{"compound": "Hf₇Nb₁₂Mo₂W₇C₂₁", "space_group": "P1, No. 1", "system": "close pair", "method": "HSE06", "remark": "doubtful: it includes the strain energy of another functional's geometry", "binding energy E_b of the defect pair (negative for attraction) [eV]": 0.044}
{"compound": "In5N2AsSb2", "space_group": "Cm", "system": "(010) surface, 6.0 Å film", "method": "r2SCAN+SOC", "electron affinity [eV]": 4.35}
{"compound": "SrMoO4", "space_group": "P21/c", "system": "(001) surface, 10.5 Å film", "method": "HISS", "calculated minimum direct band gap [eV]": 6.458}
{"compound": "GaP", "space_group": "P42/mnm", "system": "(001) surface, 5.8 Å film", "method": "HSE06", "ionization potential [eV]": 5.73, "expt.": "GaP (F-43m): ionisation energy 5.86 eV"}